Simulation summary

| Formula | Case | Method | Shortest F–Ga bond length at the defect [Å] |
|---|---|---|---|
| GaN | Ca-F pair (Ca$_\text{Ga}$–F$_\text{i}$), charge -1, C1 symmetry | HSE06 at r2SCAN's lattice | 2.011 |